Formula & Symmetry & Theory & ⟨d⟩ from the K site to its 6 NNs [Å] \\
\hline
K$_{2}$OsRuF$_{12}$ & C2 & DFT-PBEsol & 2.637 \\
KMn$_{3}$O$_{6}$ & C2/m & DFT (r2SCAN) & 2.753 \\